Simulation summary

Compound; Case; Theory; net spin magnetization summed over all Al sites [electrons]; net spin magnetization summed over all N sites [electrons]; net spin magnetization summed over all Y sites [electrons]; net spin magnetization summed over all Zn sites [electrons]
2H-aluminum nitride; yttrium substituting for aluminum complexed with zinc substituting for aluminum (Y_{Al}–Zn_{Al}), charge 0, spin 1/2, about Cs symmetry; r2SCAN on HSE06 geometries; 0.00; 0.93; 0.03; 0.04